First-principles data

Calculations on amorphous indium lanthanum oxide (In:La = 5:1 in atomic ratio) with interstitial hydrogen with HSE06 (relaxed in HSE06) (remark: a learned potential made the glass; not checked against measurements; a larger cell would probably lower r2SCAN's barrier at some sites) yield a standard deviation over sites of the lowest single-hop barrier, charge -1, from H on metal to a hydroxyl of 0.40 eV.
With DD-PBE0, we obtain for amorphous indium hafnium oxide (In:Hf = 5:1 in atomic ratio) with interstitial hydrogen (remark: a learned potential made the glass; not checked against measurements; in r2SCAN it would probably ionise first at some sites) a σ(Ea,min) over sites for a single metal-to-metal H hop, q = -1 of 0.36 eV.
With DD-PBE0, we obtain for O interstitial defect in a low-density amorphous InGaZnO4 network (5.53 g cm⁻³) (remark: a learned potential made the glass; not checked against measurements; it may sooner change its charge at some sites; a lower hop is often missed) a standard deviation over sites of the lowest single-hop barrier (charge -2, the spare oxide ion moves on) of 0.36 eV.
With DD-PBE0, we obtain for O vacancy in amorphous In–Ga–Zn–O with a cation ratio In:Ga:Zn of 3:1:2 (remark: a learned potential made the glass; not checked against measurements; only 10 of 28 sites gave a value; in r2SCAN it would probably ionise first at most sites; a larger cell would probably lower r2SCAN's barrier at most sites) a site-to-site standard deviation of the minimum single-hop vacancy migration barrier, q = 0 of 0.35 eV.
Calculations on oxygen interstitial (O_i) in a-In-Ga-Zn-O with In:Ga:Zn = 3:1:1 with HSE06 (remark: a learned potential made the glass; not checked against measurements; it may sooner change its charge at most sites; a lower hop is often missed) yield a standard deviation over sites of the lowest single-hop barrier (charge -2, the spare oxide ion moves on) of 0.37 eV and a standard deviation over sites of the lowest single-hop barrier (charge 0, the O-O bond passes to another pair of O) of 0.24 eV.